First-principles data

crystal  space group  system  theory  remark  result
InAs (indium(III) arsenide)  -  Zn_{i}, charge +2  HSE06 (partly with r²SCAN force constants) + T-matrix  not checked against measurements; the defect's scattering is probably a little low; a charged defect's resonance can depend on the cell's size  lowest resonant phonon-scattering frequency, sharp or broad, from the scattering phase shifts 2.4 THz
SiO2(101) (α-cristobalite, single SiOH: 4.9 nm⁻²)  -  O atom (in CHMnO2; bonded to C and Mn) of the adsorbed product of the step O-Mn(EtCp)* + HCOOH → O-Mn(O2CH)* + EtCpH (earlier: Mn(EtCp)2 binds at O-H and loses EtCp as EtCpH), coverage 0.61 per nm²  HSE06 ΔSCF on r²SCAN+rVV10 geometries  not checked against measurements; the product may have lower forms  O 1s binding energy shift relative to O bonded to C in gas-phase HCOOH -0.86 eV
solid Re(C8H7)(CO)3 (C8H7 has SMILES C1=Cc2ccc[c-]2C1)  -  molecular crystal, space group P-1, 2 formula units per primitive cell  r²SCAN+rVV10//rev-vdW-DF2  the same calculation in rev-vdW-DF2 missed its lab check on differences between like compounds  energy of sublimation in the static-lattice approximation 112.5 kJ/mol; enthalpy change on sublimation at 298 K 106.9 kJ/mol
O2 on Ru(0001) with 1.3 hfac nm⁻² preadsorbed  -  1.59 nm² cell, hfac: hexafluoroacetylacetonate  optB88-vdW//rev-vdW-DF2  the same calculation in rev-vdW-DF2 missed its lab check on clean surfaces; an adsorbed state may be short-lived; it may split as it lands  adsorption energy (negative values indicate binding) -2.27 eV
(01-12) InF3  -  ligand transfer F* + AlCl(CH3)2 → Cl* + AlF(CH3)2, which hands Cl to a top In atom (originally bonded to 6 F; already with 1 Cl in place of as many F), 1.17 nm² cell  ωB97M-V//r²SCAN+rVV10  not checked against measurements  adsorption energy E_ads prior to reaction, with negative values for exothermic adsorption -2.11 eV
HfSiO4  I41/amd  P on Si's site next to Si on Hf's site, charge +1, Cs symmetry, local vibrational mode: the highest of 2  r2SCAN  its lab check passed, but had no case like this; the structure may be metastable in r2SCAN; may lie within the host's longitudinal optical band  harmonic frequency 1170 cm-1
vapour-phase ligand metathesis SiHCl3 + Si(CH3)3(N(CH3)2) → SiHCl2N(CH3)2 + SiCl(CH3)3  -  -  PW6B95-D3(BJ)//ωB97X-D3(BJ)  not checked against measurements; part of the path wasn't followed, so the barrier may be higher  enthalpy barrier at 298 K with respect to the free reactants on the singlet potential energy surface 78.4 kJ/mol
elementary step TaI5* → TaI4* + I* on Al3Ta(110) (Al termination) with CH3CH(CH2)CH3 pre-adsorbed at 3.6 per nm²  -  1.4 nm² cell  harmonic transition-state theory on r²SCAN+rVV10//rev-vdW-DF2  the same calculation in rev-vdW-DF2 missed its lab check on clean surfaces' barriers; the layer rearranges into a higher form than its reference, and a lower one may exist; any barrier to entering the layer is left out; may be too fast, as any rise to the separated fragments isn't counted  log10 of the reactive sticking coefficient at 300 °C, neglecting site blocking by the layer -0.2
(111) SrF2  -  reaction Sr(NMe2)* + F* + HNMe2(g) → Sr(NMe2)2* + HF(g) at a top Sr atom (originally bonded to 7 F), 1.29 nm² cell  ωB97M-V//r²SCAN+rVV10  not checked against measurements  energy of reaction for ligand uptake 2.18 eV
surface reaction N2H4(ads) → 2 NH2(ads) on Rh(111) with 1.3 preadsorbed Cp ligands per nm²  -  1.57 nm² cell  optB88-vdW//rev-vdW-DF2  the same calculation in rev-vdW-DF2 missed its lab check on clean surfaces' barriers; any barrier to entering the layer is left out  E_TS − E(gas-phase reactant) -0.99 eV
gaseous CCl2I2  -  name: dichlorodiiodomethane  binary-encounter-Bethe (BEB) theory on Hartree-Fock orbitals with an ωB97M-V threshold  this method missed its lab check  peak value of the total electron ionisation cross-section Q_ion 17.6 Å²
amorphous InGaZnO4 of low density (5.53 g/cm³)  -  O atom (of a hydroxyl; neighbours Zn at 1.96 Å (which has 5 O), Ga at 2.10 Å (5 O), Zn at 2.40 Å (5 O); H at 0.973 Å; 0.97 Å from the defect) at interstitial H (charge +1; as a hydroxyl; nearest metals Zn at 2.4 Å, Ga at 2.7 Å, Zn at 2.8 Å, Ga at 2.8 Å and Zn at 2.9 Å)  r2SCAN  such values missed their lab check; a learned potential made the glass  C_Q (e²qQ/h) of ¹⁷O -6.65 MHz; asymmetry η_Q of the quadrupole coupling tensor 0.78
amorphous phase of WO3  -  reaction W-O + H2S → W-SH + H-O of one molecule with one W-O bond, at one 1.7 Å bond picked for a low product, with the attacked W bonded to 4 O, and the leaving O to 1 W  PBE0-D3(BJ) on r²SCAN+rVV10 geometries  a learned potential made the glass; its cells are open ones, with large voids  computed band gap at Γ of the host cell before the molecule is added 4.51 eV; computed Γ–Γ gap of the periodic cell at the reactant-complex geometry 4.49 eV
amorphous InGaO_x (In/Ga = 3/1)  -  O atom (of a hydroxyl; neighbours In at 2.25 Å (which has 6 O), In at 2.25 Å (6 O), In at 2.63 Å (6 O); H at 0.972 Å; 0.97 Å from the defect) at interstitial H (charge +1; as a hydroxyl; nearest metals Ga at 2.5 Å, In at 2.5 Å, In at 2.6 Å, In at 2.6 Å and In at 3.1 Å), 1 eV broadening, energy scale calibrated to ZnO's measured peak  r²SCAN with half a core hole  such values missed their lab check; a learned potential made the glass  oxygen K-edge photoabsorption onset (defined by σ reaching 0.25 Mb) 533.57 eV; O K-edge XAS centroid (528–548 eV) 539.48 eV; energy of the sole O K-edge XANES peak 538.2 eV
the aqueous cleavage of the Si-Si bond of SiH(SiH3)2-SiH3 (a cluster model of silicon) by HF2⁻  -  1 further explicit water, etchant at 1 mol/L, associative path  ωB97M-V/SMD//B3LYP-D4  this method missed its lab check; no saddle was found, so a constrained structure stands in for it; with so few waters the separated reactants lie too high, so the etchant seems too reactive  free energy of the Si–Si cleavage transition state TS2 at 25 °C relative to the reactants at infinite separation 115.5 kJ/mol
monoclinic zirconium oxide  P21/c, No. 14  N_{O}, on the O site with 3 Zr neighbours at a mean 2.09 Å, net spin 0 μB at charge +5 and 1 μB at charge +4  HSE06  it has rearranged away from the named sites; such values missed their lab check  spectral width of the emission at T = 0 K (e⁻ capture, initial q = +5) 0.61 eV